Crystal & Case & Theory & Remark & C_Q(¹¹⁵In) [MHz] & EFG asymmetry parameter η \\
\hline
InGaZnO$_4$ in the amorphous phase & In atom (bonded to 6 O; 3.23 Å from the defect) at interstitial H (charge -1; as H on metal; nearest metals Zn at 1.7 Å, In at 2.1 Å, Zn at 2.9 Å, Ga at 3.0 Å and In at 3.2 Å) & r²SCAN & such values missed their lab check, which had only other elements; a learned potential made the glass; usually not the lowest form at this charge; includes a lasting rearrangement of the glass; the sign means little, as η is near 1 & -109 & 0.97 \\